## FeCrTa2C3 (Cm, #8)
DFT-r2SCAN results
energy of formation: -0.3 eV per atom